Computed values

PET-OMat-S (machine-learned potential) gives RuNi3Cu2 (P3m1, #156) a c44 of 71.61 GPa, a Poisson's ratio (Voigt–Reuss–Hill average) of 0.310, a longitudinal wave velocity of the polycrystalline aggregate of 5.641 km/s, a vt (polycrystal) of 2.961 km/s and a ΘD (elastic) of 433.4 K.
r2SCAN+SOC gives SnSi2 (P6/mmm, #191) a DOS within ~0.2 eV of EF of 0.511 states/eV per atom and a mean Fermi velocity ⟨vF⟩ of 11.61 10⁵ m/s.
As measured, CaSi2 (C12, R-3m) has a formation enthalpy of -151 kJ/mol (298 K). r2SCAN+D3(BJ) gives calcium disilicide (P42/mnm, #136) (remark: doubtful: it includes the strain energy of another functional's geometry) a formation enthalpy of 0.4 eV atom⁻¹.
PET-MAD-S 1.6 (machine-learned potential) predicts that La2Au6Zn (P-3m1) has a shear modulus (VRH average) of 12.61 GPa, an aggregate Young's modulus Y (VRH) of 36.20 GPa, a c11 of 107.0 GPa, a c12 of 77.76 GPa, a c13 of 88.32 GPa and a c33 of 129.9 GPa.